{"formula": "TeSe(001) surface", "sg": "#123", "case": "film thickness 9.4 Å", "xc": "PET-OMat-S (machine-learned potential)", "surface energy [J/m²]": 0.05}
{"formula": "YTiGe", "sg": "P4/nmm", "case": "(100) surface, 4.0 Å film", "xc": "DFT-r2SCAN", "remark": "doubtful: it includes the strain energy of another functional's geometry", "surface energy [J/m²]": 1.60}
{"formula": "BaPbSn2S4(010) surface", "sg": "#12", "case": "film thickness 10.5 Å", "xc": "PET-OMat-S (machine-learned potential)", "surface energy [J/m²]": 0.35}
{"formula": "Ga3Al2AsSb4(100) surface", "sg": "#44", "case": "film thickness 6.4 Å", "xc": "DFT-PBEsol", "remark": "doubtful: the cell's symmetry or starting geometry may have kept it from a lower structure", "surface energy [J/m²]": 0.64}
{"formula": "TaP", "sg": "P-6m2", "case": "(11-20) surface, 11.5 Å film", "xc": "DFT-r2SCAN", "remark": "doubtful: it includes the strain energy of another functional's geometry", "surface energy [J/m²]": 2.73}
{"formula": "Ag2CuSn(100) surface", "sg": "#31", "case": "film thickness 6.9 Å", "xc": "DFT (LDA)", "remark": "doubtful: it includes the strain energy of another functional's geometry", "surface energy [J/m²]": 0.99}
{"formula": "RhTe2(001) surface", "sg": "#205", "case": "film thickness 6.4 Å", "xc": "DFT-r2SCAN", "surface energy [J/m²]": 0.52}
{"formula": "w-BN(11-20) surface", "sg": "#186", "case": "film thickness 6.4 Å", "xc": "PET-OMat-S (machine-learned potential)", "surface energy [J/m²]": 2.31}